Simulation summary

monoclinic Sc₂GaTe (No. 11) by r²SCAN -> bulk modulus 74 GPa
Ca7La16BeSn8O48 (P1) by HSE -> volume 14 Å³ per atom
orthorhombic NaDyTi₂O₆ (No. 31) by r²SCAN -> bulk modulus 176 GPa
monoclinic Y₅TaN₆ (No. 12) by GGA-PBEsol -> bulk modulus 197 GPa
BaSrTe2 (R-3m) by HSE -> computed least direct gap 2.93 eV, computed band gap with spin-orbit coupling 2.03 eV
orthorhombic gallium(III) sulfide (No. 44) by HSE06 with spin-orbit coupling where it matters, averaged at 300 K, over all directions -> mean hole mass in HSE06 1.07 mₑ
YSi (Pnma) by r2SCAN, harmonic -> lowest optical phonon at Γ (negative if imaginary) by r2SCAN 129 cm⁻¹, highest phonon at Γ without the LO shift by r2SCAN 345 cm⁻¹, lowest phonon among the waves that double the cell (negative if imaginary) by r2SCAN 77 cm⁻¹, most imaginary phonon (negative, or 0 if there is none) by r2SCAN 0 cm⁻¹, top of the phonon spectrum by r2SCAN 346 cm⁻¹, mean phonon frequency by r2SCAN 209 cm⁻¹
cubic CuCo₅Se₈ (No. 216) by r²SCAN -> magnetic moment 0.1 μB per atom